First-principles data

Formula & Space group & Method & Remark & Mixing energy relative to YRe2SiC and YRe2GeC in the Cmcm structure [meV atom⁻¹] \\
\hline
ordered YRe2Si0.5Ge0.5C & Amm2 & TPSS & doubtful: it includes the strain energy of another functional's geometry & -1.278 \\